Simulation summary

Crystal	Space group	Case	Theory	Remark	Result
Cu2SiO3	No. 36	+0.8% biaxial strain in the (100) plane	rVV10	-	lowest optical phonon frequency at Γ (imaginary shown as negative) 55.15 1/cm
Hf2CS	No. 166	-	PBEsol	-	lowest optical phonon frequency at Γ (imaginary shown as negative) 136.3 1/cm; 300 K lattice-scattering resistivity in the basal plane 21.59 μΩ cm; phonon-limited resistivity along the c axis at 300 K 123.0 μΩ cm; electron-phonon coupling parameter 0.385; mean free path of electrons at 300 K 8.075 nm
InAl4BAs6	No. 156	-	r²SCAN	-	lowest optical phonon frequency at Γ (imaginary shown as negative) 38.10 1/cm
HfNb2CN2	No. 71	-	PET-OMat-S (machine-learned potential)	-	lowest optical phonon frequency at Γ (imaginary shown as negative) 93.12 1/cm
TaNbRu4Ir2	I4/mmm	-	SevenNet-0 (machine-learned potential)	-	lowest optical phonon frequency at Γ (imaginary shown as negative) 59.10 1/cm
2H-GaS	-	+3% uniaxial strain along [11-20], other dimensions held	optB88-vdW	-	lowest optical phonon frequency at Γ (imaginary shown as negative) 22.03 1/cm
Ca2LaTaO6	No. 148	-	r²SCAN	-	lowest optical phonon frequency at Γ (imaginary shown as negative) 117.8 1/cm
HfTeH2	No. 166	-	r2SCAN+D3(BJ)	-	lowest optical phonon frequency at Γ (imaginary shown as negative) 37.99 1/cm
Zn3Y	No. 221	-	HSE12	-	lowest optical phonon frequency at Γ (imaginary shown as negative) 66.88 1/cm
ZrV2C2	No. 166	-	r²SCAN	-	lowest optical phonon frequency at Γ (imaginary shown as negative) 139.2 1/cm
BaLaZn2Si2	No. 164	-1% biaxial strain in the (0001) plane	PBEsol	-	lowest optical phonon frequency at Γ (imaginary shown as negative) 73.30 1/cm
CsZn4P2As	No. 123	-	PBEsol	doubtful: two programs disagree under PBEsol	lowest optical phonon frequency at Γ (imaginary shown as negative) 22.46 1/cm
SnZr3CGe3	No. 156	-	PET-OMAD-S (machine-learned potential)	-	lowest optical phonon frequency at Γ (imaginary shown as negative) -78.98 1/cm
Mo2TiTe6	C2/m	on the lattice of Zr2TiTe6	rVV10	-	lowest optical phonon frequency at Γ (imaginary shown as negative) -51.70 1/cm
half-Heusler ScPtSb	-	-2% biaxial strain in the (110) plane	PBEsol	-	lowest optical phonon frequency at Γ (imaginary shown as negative) 158.8 1/cm; κl,avg (300 K) 14.94 W/(m·K); mean phonon thermal conductivity κph at 300 K, excluding phonon-isotope scattering 15.04 W/(m·K)
W2VSi2Ge	No. 65	-	PBEsol	-	lowest optical phonon frequency at Γ (imaginary shown as negative) -121.5 1/cm